| compound | symmetry | functional | result | observed |
|---|---|---|---|---|
| Br4 Cs2 Mg1 | No. 139 | HSEsol | volume per atom 35.8 Å^3/atom | - |
| Al2 Pt2 Y1 | No. 129 | r²SCAN | formation energy from the elements -1.21 eV atom⁻¹ | - |
| RbNaSiF6 | F-43m | HSE06 | theoretical band-gap energy 9.57 eV | - |
| potassium bromosodalite (K4Al3Si3O12Br) | - | r²SCAN | theoretical band-gap energy 5.18 eV | - |
| MnPtSi | Pnma | r²SCAN | ρ_calc 10.63 g/cm³; decomposition energy ΔE_d (compound minus competing phases) -64 meV atom⁻¹; cohesion energy 5.19 eV atom⁻¹; electronic DOS g(E_F) 0.40 per eV per atom | - |
| Cs2 Mn1 O3 | No. 74 | r2SCAN+U | volume per atom 21.0 Å^3/atom | - |
| Cu1 F8 K2 Mn1 | No. 83 | r²SCAN | ρ_calc 3.39 g/cm³; decomposition energy ΔE_d (compound minus competing phases) 64 meV atom⁻¹; cohesion energy 3.97 eV atom⁻¹ | - |
| As2 Ge4 Te7 | No. 166 | r2SCAN+rVV10 | ρ_calc 6.30 g/cm³; decomposition energy ΔE_d (compound minus competing phases) 38 meV atom⁻¹; cohesion energy 3.08 eV atom⁻¹ | density 6.3 g/cm³ (trigonal, X-ray density) |